DFT results

| crystal | space group | functional | remark | result |
|---|---|---|---|---|
| CePuAs2 | P4/mmm | r²SCAN+rVV10 | - | absorption cross section per unit volume of a small sphere in water from 400 to 700 nm 13 μm²/μm³; absorption cross section per unit volume of a small sphere in water from 700 to 1350 nm 4.9 μm²/μm³ |
| K5Mo4O14F | C2/c | r2SCAN | - | ΔE_hull 2 meV/atom; cohesive energy 5.12 eV/atom; ρ_calc 3.43 g/cc |
| Ti4V2Si3C3 | C2/c | r2SCAN | - | N(E_F) 0.43 per eV per atom |
| YScIn | P63/mmc | r2SCAN | - | shear modulus of elasticity 39.3 GPa; elastic modulus (E) 97.4 GPa; Poisson ratio (ν) 0.24; ρ_calc 5.34 g/cc; incompressibility K 61.7 GPa; universal elastic anisotropy index 0.19 |
| BaMnP | P4/nmm | r²SCAN+rVV10 | - | shear modulus of elasticity 20.2 GPa; elastic modulus (E) 50.4 GPa; Poisson ratio (ν) 0.25; ρ_calc 4.51 g/cc; incompressibility K 31.9 GPa; universal elastic anisotropy index 1.7 |
| KLaTe2 | R-3m | r²SCAN+rVV10 | - | compression modulus 29 GPa |
| KNa2MnS4 | I-42m | r²SCAN + SOC | - | Mn orbital magnetic moment (spin quantization axis along c) -0.006 μ_B; Mn orbital magnetic moment (spin quantization axis along a) -0.009 μ_B |
| CsK2Yb(PO4)2 | P-3m1 | r2SCAN | - | hydrostatic pressure coefficient of the energy gap 17.3 meV/GPa; calculated volumetric deformation potential of the energy gap -0.99 eV; calculated change in the smallest direct energy gap per unit volumetric strain -1.02 eV; logarithmic volume derivative of the magnetic moment 0.02; incompressibility K 57.0 GPa |
| LaHfNbN3 | P2_1/m | r2SCAN | - | compression modulus 221 GPa |
| Cu2Au3 | C2/m | r2SCAN | - | intraband plasma frequency 7.97 eV; Fermi velocity v_F (rms) 11.6 ×10⁵ m/s; bulk resistivity × electron mean free path 9.14 ×10⁻¹⁶ Ω m²; minimum plasma energy ħω_p 7.57 eV; maximum Drude plasma frequency 8.41 eV; resistivity scaling figure of merit ρλ for the best axis 8.18 ×10⁻¹⁶ Ω m² |
| BaIrPdGe2 | I-4m2 | r2SCAN | - | absorption cross section per unit volume of a small sphere in water from 400 to 700 nm 22 μm²/μm³; absorption cross section per unit volume of a small sphere in water from 700 to 1350 nm 6.6 μm²/μm³ |
| rubidium silicofluoride (Rb2SiF6) | Fm-3m | r2SCAN | - | average QTAIM atomic volume of Rb 25.0 Å^3; average QTAIM atomic volume of Si 2.3 Å^3; average QTAIM atomic volume of F 15.1 Å^3 |
| YScSn | P4/nmm | r2SCAN | - | 5p orbital population per Sn atom (occupied states) 3.4; normalized first moment of the occupied Sn 5p projected density of states about E_F -2.14 eV |
| Fe2NiPdN | P4/mmm | r2SCAN | - | E_f -0.16 eV/atom |
| Mg3Ni2Ir3B | P-62m | r2SCAN | - | Ni-projected spin moment magnitude from a calculation with spin-orbit coupling 0.53 μ_B; total spin magnetization with SOC 1.35 μB per formula unit |
| BaMgAg2Zn | Imm2 | r2SCAN | - | width of the energy range where the principal components of Re ε differ in sign 0.00 eV; interband ε_2 averaged over 800–2500 nm 46 |
| HfTaCu2Si4 | P4mm | r2SCAN | - | real permittivity ε′ at 633 nm 4.0; ε″(633 nm) 33 |
| CoIr2Te6 | C2/m | r2SCAN | - | ρ × λ (worst axis) 97.4 ×10⁻¹⁶ Ω m²; degree of spin polarization of the current 60 % |
| SrBi2Cu2O4Se2 | I4/mmm | r²SCAN+rVV10 | - | CIELAB lightness L* 48; a* coordinate in CIELAB color space -9; CIELAB b* (+ yellow, − blue) 1; CIE 1976 a,b chroma 9 |
| Y2Ni2Al | C2/c | r2SCAN | - | compression modulus 94 GPa |
| La2YCu9 | R-3m | r2SCAN | metallic, and in good metals electrons carry most of the heat | Pugh ratio (K/G) 2.88; v_l 4.23 km s⁻¹; transverse speed of sound 2.06 km s⁻¹; mean sound speed 2.31 km s⁻¹; θ_D 271 K; minimum lattice thermal conductivity 0.72 W/m·K |
| KMn3FeO8 | Cm | r2SCAN | - | mean Fe spin magnetic moment including the spin polarization it induces 4.73 μ_B |
| Hf3Ni4Sb4 | I-42m | HSE06 | - | calculated electronic band gap 0.85 eV |
| tavorite lithium iron sulfate fluoride | P-1 | r²SCAN+U shifted to the HSE06 gap | - | direct optical absorption onset E_onset at 1 μm⁻¹ 5.08 eV; calculated onset energy in excess of the band gap E_g 0.90 eV; direct optical absorption onset E_onset at 10 μm⁻¹ 7.63 eV; direct contribution to the absorption coefficient at 589 nm 0.00 per μm; limiting efficiency of a 0.5-micrometre-thick solar cell based on the direct absorption spectrum 0.0 % |
| CsNa2LaCl6 | R3 | r²SCAN+rVV10 shifted to the HSE06 gap | - | direct optical absorption onset E_onset at 1 μm⁻¹ 6.62 eV; calculated onset energy in excess of the band gap E_g 0.05 eV; direct optical absorption onset E_onset at 10 μm⁻¹ 6.72 eV; direct contribution to the absorption coefficient at 589 nm 0.00 per μm; limiting efficiency of a 0.5-micrometre-thick solar cell based on the direct absorption spectrum 0.0 % |
| ScZr2Se | Cmcm | r2SCAN | - | average Sc Bader charge 1.28 e; average Zr Bader charge 0.15 e; average Se Bader charge -1.59 e |
| CsCaHCl2 | P4/mmm | r²SCAN + SOC | - | SOC-corrected r2SCAN band gap 3.87 eV |
| MgZnSi2O6 | C2/c | r2SCAN | - | effective mass of holes at 29° to the ab-plane normal 6.7 mₑ; hole mass along the b-axis 7.0 mₑ; hole effective mass at 6° from [10−1] 12 mₑ |
| Sn2P2S6 | Pc | r2SCAN | - | density-of-states mass m_d* for holes 3.8 mₑ; effective valence band density of states (300 K) 1.8e+20 cm⁻³; ΔE(VB1–VB2) 0.00 eV |
| MnInCl6 | C2 | HSE06 | - | calculated smallest valence-to-conduction band separation at the same k-point 1.60 eV |
| K2Cd2PuTe4 | C2/m | r²SCAN+rVV10 | - | V/N 34.3 Å³ per atom |
| Zr4Cu | I4/m | r2SCAN | - | reflectivity (450 nm) 57 %; reflectivity (550 nm) 55 %; reflectivity (633 nm) 58 %; reflectivity (650 nm) 59 % |